Formula; Space group; Case; Functional; Remark; Isotropic ²⁷Al hyperfine coupling a [MHz]; Axial ²⁷Al hyperfine coupling b (A∥ = a + 2b) [MHz]
wurtzite AlN; P63mc; Ta on Al's site, charge 0, spin 1, about C3v symmetry, nucleus: Al with 4 N at 1.89 to 1.97 Å, 4.62 Å from the atom with the most spin; DD-PBE0 on HSE06 geometries; the isotropic part lacks core polarization; -1.64; -0.05